Calculated properties

polar orthorhombic HfO2 [Pca21, No. 29], La–F complex (La_{Hf}–F_{O}), charge +1, spin 1/2, on the O site with 3 Hf at a mean 2.10 Å, about C1 symmetry, nucleus: Hf with 7 O at 2.01 to 2.33 Å, 2.09 Å from the atom with the most spin by DD-PBE0 on HSE06 geometries (remark: a lower, rearranged state exists; the electron may be partly the host's own; the isotropic part lacks core polarization) => isotropic component of the ¹⁷⁷Hf hyperfine tensor -23.1 MHz, ¹⁷⁷Hf anisotropic hyperfine parameter b (A∥ = a + 2b) -1.01 MHz